Computed values

## F-terminated α-Al<sub>2</sub>O<sub>3</sub>(0001) (10.2 F/nm²), ligand transfer F* + SiBr4 → Br* + SiFBr3, which hands Br to a top Al atom (originally bonded to 2 O and 2 F), surface area of 1.37 nm² per cell
r²SCAN+rVV10 results
remark: the starting site has a lower form
TS Bader partial charge on the reacting Al atom: 2.58 e
TS Bader partial charge on the reacting F atom: -0.93 e
TS Bader partial charge on the reacting Si atom: 2.71 e
TS Bader partial charge on the reacting Br atom: -0.66 e

## amorphous In-Zn oxide (In:Zn = 1:2), Zn atom (bonded to 4 O; 3.87 Å from the defect) at an O vacancy holding one H (charge +1; as H on metal; the missing O was bonded to 1 In and 3 Zn; nearest metals Zn at 1.9 Å, Zn at 1.9 Å, In at 2.4 Å, Zn at 2.8 Å and In at 3.0 Å)
LAK on r²SCAN geometries results
remark: such values missed their lab check; a learned potential made the glass; includes a lasting rearrangement of the glass
⁶⁷Zn quadrupole coupling constant (C_Q): -20.8 MHz

## amorphous indium gallium zinc oxide with an atomic ratio of In:Ga:Zn = 2:1:3, Zn atom (bonded to 4 O; 3.22 Å from the defect) at an O vacancy holding one H (charge -1; as H on metal; the missing O was bonded to 2 In and 2 Zn; nearest metals Zn at 1.5 Å, In at 1.7 Å, Zn at 2.1 Å, In at 2.5 Å and In at 3.5 Å)
LAK on r²SCAN geometries results
remark: such values missed their lab check; a learned potential made the glass; it may ionize in a larger cell; metals trap two of the electrons, and in HSE06 such forms are almost never as stable as charge +1
⁶⁷Zn quadrupole coupling constant (C_Q): 25.5 MHz

## hydroxylated α-cristobalite SiO<sub>2</sub>(101) (single silanols, 4.9 OH/nm²), band of the B-O stretch of O bonded to B and Si (one mode per cell) at the reacting site after the step O-SiMe3* + BCl3 → O-BCl2* + SiMe3Cl (earlier: SiMe3(NMe2) binds at O-H and loses NMe2 as HNMe2), in-plane cell area of 1.6 nm²
rev-vdW-DF2 results
remark: the product may have lower forms
mean internuclear distance r of the bonds taking part in the stretch: 1.328 Å

## Li at an Cu site in a-Cu<sub>50</sub>Ta<sub>50</sub>, arithmetic mean over sites
RPBE on r²SCAN geometries results
remark: not checked against measurements; a learned potential made the glass; only 2 sites gave a value
substitution energy relative to bulk Li and bulk Cu: 0.55 eV

## amorphous indium-gallium oxide (1:2 In:Ga), Ga atom (bonded to 4 O; 3.10 Å from the defect) at an O vacancy (charge +2; the missing O was bonded to 3 Ga; nearest metals Ga at 2.2 Å, Ga at 2.6 Å, Ga at 2.6 Å, Ga at 3.1 Å and Ga at 3.2 Å)
r2SCAN results
remark: such values missed their lab check; a learned potential made the glass; includes a lasting rearrangement of the glass
quadrupole interaction constant C_Q of the ⁷¹Ga nucleus: 27.1 MHz
electric field gradient asymmetry parameter: 0.46

## reactant adduct in the vapor-phase protolysis step Rh(NH<sub>2</sub>)<sub>3</sub>F<sub>3</sub> + NH<sub>3</sub> → Rh(NH<sub>2</sub>)<sub>4</sub>F<sub>2</sub> + HF, 2S+1 = 2
r²SCAN-D4//ωB97X-D3(BJ) results
remark: not checked against measurements; spin-contaminated
enthalpy relative to the separated reactants at 298 K: -49.6 kJ/mol

## α-quartz GeO<sub>2</sub>, Al<sub>Ge</sub>, charge +1, spin 1, about C2 symmetry, nucleus: Ge with 4 O at 1.71 to 1.86 Å, 1.86 Å from the atom with the most spin, mean of 2 alike
DD-PBE0 on HSE06 geometries results
e²qQ/h of ⁷³Ge: -63.2 MHz
net unpaired spin inside the atomic Voronoi polyhedron: -0.010 electrons